DFT results

Within r2SCAN+rVV10, the reaction [CH2O3S]H* + RuO4 → [CH2O3S]ORuO2(OH)* at a full inhibitor layer of methanesulfonic acid (bound by MeSO3H + OH* → CH3SO3* + H2O; 3.4 per nm²) on amorphous SiO2 with 4.1×10¹⁴ OH/cm² (surface cell area 1.45 nm²) (remark: an unconfirmed saddle; one patch of a glass that a learned potential made; the slab has a lower form) is found to have a Bader charge of the reacting C atom at the transition state of -0.24 e and a Bader charge of the reacting H atom at the transition state of 0.48 e.

Within LAK on r2SCAN geometries, an In atom (bonded to 5 O at 2.01 to 2.42 Å) in low-density non-crystalline InGaZnO4 (mass density 4.75 g/cm³) (melt-quench model no. 5, without defects) (remark: such values missed their lab check, which had only other elements; a learned potential made the glass) is found to have a quadrupole coupling C_Q of ¹¹⁵In of 283 MHz.